Calculated properties

the reaction W(CO)6(g) + 3 H2O2(g) → W(s) + 6 CO2(g) + 3 H2(g) was studied in rev-vdW-DF2 (remark: this method missed its lab check, putting depositions too far uphill), where its electronic reaction energy ΔEr equals -9.97 eV, its ΔG_rxn (200 °C, each gas at 1 bar) equals -13.04 eV, its ΔG_rxn (300 °C, each gas at 1 bar) equals -13.57 eV and its ΔG_rxn (400 °C, each gas at 1 bar) equals -14.10 eV.
gas-phase NH₃ activation by Ru(CH₂CHCH₂)₂ through oxidative addition to yield RuH(CH₂CHCH₂)₂(NH₂) was studied in CCSD(T)//ωB97X-D3(BJ) (remark: the same calculation in ωB97M-V missed its lab check on transition metals' reaction enthalpies), where its heat of reaction ΔH at 298 K equals -58.1 kJ mol⁻¹.
Within r2SCAN+rVV10//rev-vdW-DF2, COOH adsorbed on Ir(111) with a precoverage of 3.9 CO nm⁻² (1.03 nm² cell) (remark: the same calculation in rev-vdW-DF2 missed its lab check on clean surfaces) is found to have a ΔEf (vs. H₂O(g), CH₄(g), H₂(g)) of 1.18 eV and a ΔE_ads relative to the clean surface (positive = weaker adsorption) of 0.14 eV.
gaseous Zr(MeCp)Me(OMe) (name: methoxo(methyl)(methylcyclopentadienyl)zirconium) was studied in binary-encounter-Bethe (BEB) theory on G0W0 levels//ωB97X-D3(BJ) (remark: not checked against measurements), where its total electron-impact ionization cross section at 50 eV equals 28.1 Å², its total electron-impact ionization cross section at 70 eV equals 29.3 Å², its total electron-impact ionization cross section at 100 eV equals 28.3 Å², its total electron-impact ionization cross section at 200 eV equals 22.2 Å², its total electron-impact ionization cross section at 500 eV equals 12.9 Å² and its total electron-impact ionization cross section at 1000 eV equals 7.82 Å².
The etch step (*N)2(*NH)Si(OH) + H2O(g) → (*N)(*NH)Si(OH)2 + *NH (H2O breaking the Si-N back bond (to *N), with a neighbouring group of the surface as the proton's relay) on amorphous Si3N4 with 4.3 NH2 and 4.3 NH per nm² (at the Si that starts bonded to O at 1.64, N at 1.71, N at 1.79 and N at 1.86 Å, whose 1.86 Å bond breaks, 1.16 nm² cell) was studied in RPBE//r2SCAN+rVV10 (remark: r2SCAN+rVV10 missed its lab check on barriers; a higher saddle may lie on the way; a lower path may exist; its edge-sharing tetrahedra may be unusually reactive; one patch of a glass that a learned potential made; one site of one small amorphous model; the surface is metastable, as it has a lower form), where its ΔE‡ relative to the adsorbed reactants equals 1.70 eV, its ETS (relative to separated reactants) equals 1.47 eV and its Ea,rev equals 2.79 eV.
Within harmonic transition-state theory on rev-vdW-DF2, the reaction Cu(dmap)2* → Cu(CH3N(CH3)CH2C(CH3)O)(dmap)* + H* on Al/Cu-terminated θ-CuAl2(101) (dmap: 1-dimethylamino-2-propoxide) (remark: this method missed its lab check on barriers; a bond is so stretched that an adsorbate may be little more than its pieces; the barrier may be far too high, as the path may not begin at the reactant's lowest pose; it probably has a faster way to split) is found to have a log10(kf/s⁻¹) at 200 °C of -1.5, a log10(kf/s⁻¹) at 300 °C of 1.1, a log10(kf/s⁻¹) at 400 °C of 3.0 and a lg(k_rev/s⁻¹) at 300 °C, site-normalised, unit coverages of 6.9.
A surface Ru atom (bonded to 2 H and 9 Ru; level with the adsorbate-free surface's top heavy atom) beside reacted SiH2(NEt2)2 (turned into C8H23N2Si (with H from the slab, on Ru)) on Ru(0001) fully covered with fcc-site H (coverage 0.63 per nm²) was studied in r2SCAN on r2SCAN+rVV10 geometries (remark: other products may be lower), where its Ru Bader charge (ground state) equals 0.09 e and its final-state partial charge on Ru from Bader analysis, including the charge of the core hole equals -0.22 e.
polar orthorhombic (Pca21) HfO2 with Y on 6.25% of the cation sites and compensating vacancies on 1.56% of the O sites ((001) film at +1% biaxial strain, one quasi-random Hf30Y2O63 cell, uniform polarization reversal through the tetragonal structure) was studied in r2SCAN+rVV10 (remark: this method missed its lab check; the tetragonal structure is no minimum here, so the path may pass by others; real films switch at far lower fields), where its intrinsic coercive field from the maximum slope of the switching path, forward equals 14.2 MV/cm and its backward intrinsic coercive field (maximum-slope estimate from the switching path) equals 12.7 MV/cm.
Within PBEsol ΔSCF on r2SCAN geometries, a complex of a substitutional Ge impurity and a substitutional Mg impurity (Ge_C–Mg_C) in diamond (C) (charge 0, atom: C with 3 C at 1.48 to 1.63 Å, 1 Mg at 1.83 Å and 1 Ge at 2.33 Å, 1.8 Å from the defect) (remark: such values missed their lab check; one k-point can split like atoms by about 0.3 eV) is found to have a ΔEB(C 1s) relative to the perfect crystal of -1.81 eV.
a shorted capacitor of wurtzite AlN (0001) between Ru(0001) electrodes (8 cation planes thick, hcp Ru strained to fit the film, abrupt single-domain model, with 1/3 N added for each outermost cation at its top interface, polarized toward the top interface) was studied in RPBE on r2SCAN+rVV10 geometries (remark: the same calculation in HSE06 missed its lab check), where its electron injection barrier at the electrode from which the polarization points away equals 2.67 eV, its n-type Schottky barrier with polarisation pointing towards the interface equals 2.59 eV, its p-type SBH (polarization away from the interface) equals 1.67 eV and its p-type SBH (polarization into the interface) equals 1.75 eV.
a single W adatom on the Cu_0.75Pb_0.25 top layer of Cu(111) was studied in GGA-PBEsol (remark: the same calculation in r2SCAN+rVV10 missed its lab check on metal adatoms; the adatom is metastable, as it's lower once it enters or rearranges the surface; functionals disagree on its spin; the added element's arrangement is assumed), where its adsorption energy referenced to the isolated gas-phase atom (negative if bound) equals -4.577 eV.
Within r²SCAN, an O atom (bonded to 1 In and 2 Ga; to 1 In, 2 Ga and 1 Zn without the defect; 2.48 Å from the defect) at an O vacancy holding one H (charge -1; as H on metal; the missing O was bonded to 2 Ga and 2 Zn; nearest metals Ga at 1.8 Å, Zn at 2.2 Å, Ga at 2.4 Å, Zn at 3.3 Å and Ga at 3.6 Å) in amorphous indium gallium zinc oxide with an atomic ratio of In:Ga:Zn = 1:3:2 (remark: such values missed their lab check; a learned potential made the glass; metals trap two of the electrons, and in HSE06 such forms are almost never as stable as charge +1) is found to have a nuclear quadrupole coupling constant C_Q of ¹⁷O of 4.91 MHz and an asymmetry parameter η of the electric field gradient tensor of 0.83.
Within optB88-vdW on rev-vdW-DF2 geometries, an ordered monolayer of the thiol C10H5F17S (R-SH → RS* + H*, R = 1H,1H,2H,2H-perfluorodecyl, H* on a surface anion) on bare rutile TiO₂(110) (2.09 molecules per nm², 2 per cell) (remark: not checked against measurements; sensitive to the slab's thickness) is found to have a grafting energy per molecule from the vapour onto the ungrafted surface (favourable when negative) of -2.12 eV.
Reacted CF3COOH (inserted into a surface Si-N bond) on amorphous Si₂N₂O with surface densities of 1.7 NH₂, 3.4 OH and 3.4 NH per nm² (coverage 0.85 per nm²) was studied in r2SCAN on r2SCAN+rVV10 geometries (remark: one small patch, and a learned potential made the glass; the surface is metastable, as it has a lower form; other products may be lower), where its ΔE_vac relative to the adsorbate-free surface equals 0.25 eV.
O-site C with added H close to the a-SiO₂/a-InGaZnO₄ interface (1.7 Å into the amorphous InGaZnO4 from interface 1) was studied in TASK (remark: one site in one model; a metastable level in HSE06; the passivant doesn't stay bonded at the defect; its depth differs with its charge; the same calculation in HSE06 missed its lab check), where its (0/-1) charge transition level above the VBM of amorphous InGaZnO₄ equals 1.06 eV.
gaseous Zr(OiPr) (name: isopropoxozirconium) was studied in binary-encounter-Bethe (BEB) theory on G0W0 levels//ωB97X-D3(BJ) (remark: not checked against measurements), where its maximum total electron-impact ionization cross section equals 17.5 Å² and its electron impact energy at maximum σ_ion equals 64 eV.
Within TASK, O interstitial near the amorphous Al₂O₃/amorphous InGaZn₄O₇ interface (0.1 Å into the amorphous Al2O3 from interface 1, bonded to 2 O at charge +2, bonded to 2 Al + 3 Zn at charge -2) (remark: one site in one model; one charge is only metastable; the glass itself may hold the carrier; the defect moves or rebonds away from this site; not converged with the cell's size; the same calculation in HSE06 missed its lab check) is found to have a (0/-1) charge transition level above the VBM of amorphous InGaZn₄O₇ of -0.15 eV.
The etch step (*C)3Si• + CH3F(g) → (*C)3SiF + CH3(g) (the dangling bond taking F from CH3F) on H/4H-SiC(0001) at a coverage of one H on every surface Si site (0.98 nm² cell) was studied in rev-vdW-DF2//r2SCAN+rVV10 (remark: not checked against measurements; on the hexagonally stacked one of this polytype's two terraces), where its initial-state adsorption energy Ead (negative for binding) equals -0.13 eV, its E(separated products) − E(separated reactants) equals -1.51 eV, its reaction energy from separated reactants to adsorbed products equals -1.63 eV and its desorption energy E_des of the volatile product equals 0.12 eV.
amorphous In₂O₃ with one added Ir atom (charge -1, Fermi level at mid-gap, mean over cells' lowest sites) was studied in r2SCAN+rVV10 on r2SCAN geometries (remark: not checked against measurements; a learned potential made the glass), where its E_sol vs. bulk Ir equals 2.26 eV and its insertion energy relative to an isolated Ir atom equals -5.31 eV.
Within RPBE ΔSCF on r2SCAN+rVV10 geometries, a Cl atom (in Cl3Ti; bonded to Ti) of the adsorbed product of the step TiCl4 → TiCl3* + Cl* on uncovered (111) face of aluminum (coverage 0.91 per nm²) (remark: not checked against measurements; the product may have lower forms) is found to have a BE(Cl 2p3/2) + Φ(adsorbate-free surface) − BE(Cl 2p3/2, Cl bonded to Ti in TiCl₄ gas) of -3.56 eV.
Within r²SCAN, interstitial O in a Mo(110)/m-HfO₂(010)/Mo(110) stack (3.5 Å from the electrode's outer plane at interface 1, in the monoclinic HfO2, 9.4×10¹³ per cm²) (remark: one site in one model; the defect moves or rebonds away from this site; only one void was searched; not checked against measurements) is found to have an E_form (EF = electrode Fermi level, μ referenced to molecular O₂) of -4.69 eV.
Within r²SCAN, a Zn atom (bonded to 4 O; 3.64 Å from the defect) at an O vacancy (charge 0; the missing O was bonded to 1 Ga and 3 Zn; nearest metals Ga at 1.6 Å, Zn at 1.7 Å, Zn at 1.9 Å, Zn at 2.4 Å and Zn at 3.4 Å) in amorphous In-Ga-Zn oxide (In:Ga:Zn = 2:1:3) (remark: such values missed their lab check; a learned potential made the glass) is found to have a C_Q(⁶⁷Zn) of 18.8 MHz and an asymmetry parameter η of the electric field gradient tensor of 0.71.
The recoil ejection of H from the surface of Si(110), with one H on each top Si atom, then modified (added HCl: 0.8 per nm²) (kick along the outward normal to the H atom, which has 1 H-Si bond to the surface and is outermost, 1.25 nm² cell at 0 K, one trajectory after a recoil of 3.875 eV) was studied in r2SCAN molecular dynamics, where its peak restoring force on H equals 2.93 eV/Å, its outward normal displacement of H at peak force equals 0.62 Å, its polar ejection angle θ as the H clears the surface equals 30 deg, its parallel kinetic energy E∥ of H on clearing the surface equals 0.06 eV, its slab kinetic energy as the H atom clears the surface equals 0.04 eV and its maximum substrate atom displacement at the moment of H escape equals 0.09 Å.
migration of the P atom from a deeper site toward the Si-terminated (011) surface of PtSi (axes b < a < c, 1.3 P atoms/nm², from its most stable site up to 2.37 Å deep to that on the surface) was studied in rev-vdW-DF2 (remark: not checked against measurements; metastable, as a structure with a displaced host atom lies over 1 eV lower; the saddle leads to a state with a displaced host atom), where its overall energy barrier without zero-point correction equals 0.22 eV, its ΔE_ZPE (transition state minus initial state) equals -0.02 eV and its pre-exponential factor k0 of the rate coefficient at 300 °C equals 6.2e+12 s⁻¹.